With r2SCAN ΔSCF on r2SCAN+rVV10 geometries, we obtain for a Si atom (in SiH2; bonded to 2 H, and to O of the surface) of the adsorbed product of the step O-SiH2(NEt2)* + H → O-SiH2* + HNEt2 (earlier: SiH2(NEt2)2 binds at O-H and loses NEt2 as HNEt2) on OH-terminated α-cristobalite SiO2(101) bearing 4.9 single Si–OH groups per square nanometer (coverage = 0.61/nm2) (remark: its lab check passed, but had no case like this; the product may have lower forms) a core-level Si 2p3/2 binding energy (from the vacuum level of the adsorbate-free surface, calibrated to one measured line) of 107.62 eV, a core-level Si 2p3/2 binding-energy shift (relative to the substrate's own line) of -1.03 eV, an initial-state part of the Si 2p3/2 shift (relative to the substrate's own line) of -0.94 eV and a final-state (screening) part of the Si 2p3/2 shift (relative to the substrate's own line) of -0.09 eV.
Calculations on the Mo(110) slab with a single Cl-for-Mo substitution at 2.1 Å depth with rev-vdW-DF2 (remark: this method missed its lab check on pure metals) yield a substitution energy (Cl taken from gaseous HCl minus ½ H2, Mo returned to solid Mo) of 3.54 eV and a segregation energy (from the like site 4.4 Å deep, negative if this site is favored) of 0.06 eV.